Compound	Theory	Calculated electronic band gap [eV]	experiment
β-CuCl	PBE+D3(BJ)	0.52	CuCl (F-43m): band gap 3.39 eV (low temperature, exciton energy plus binding energy, exciton spectroscopy)